Formula & Theory & Work of interfacial separation [J m-2] & Minimum atom–atom distance between film and substrate [angstrom] & Contact potential difference Φ(La2BiO2) − Φ(Zr) [eV] \\
\hline
anti-ThCr2Si2-type La2BiO2(103)/hexagonal Zr(10-11) & r²SCAN+rVV10 & 2.02 & 2.08 & -0.274 \\